DFT results

TiN(111), with a full layer of O in the places of the next N, recoil ejection of N from the surface, kick along the outward normal to the N atom, which has 6 N-Ti bonds to the surface and lies 2.18 Å below the highest atom, 0.93 nm² cell at 0 K, one trajectory after a recoil of 18.31 eV by r2SCAN molecular dynamics => force pulling the N back (at 37.29 fs) 1.37 eV/Å, force pulling the N back (at 48.36 fs) 0.06 eV/Å, force pulling the N back (at 57.92 fs) -0.15 eV/Å, force pulling the N back (at 69.2 fs) 0.06 eV/Å
initially bare cubic TaN(100), then modified (N replaced by O: 5.2 per nm²), recoil ejection of N from the surface, kick along the outward normal to the N atom, which has 4 N-Ta bonds to the surface and lies 2.38 Å below the highest atom, 0.77 nm² cell at 0 K, one trajectory after a recoil of 11.41 eV by r2SCAN molecular dynamics => force pulling the N back (at 4.39 fs) 4.30 eV/Å, force pulling the N back (at 9.15 fs) 4.46 eV/Å, force pulling the N back (at 14.41 fs) 5.35 eV/Å, force pulling the N back (at 20.74 fs) 3.95 eV/Å, force pulling the N back (at 30.18 fs) 1.30 eV/Å, force pulling the N back (at 42.77 fs) 0.64 eV/Å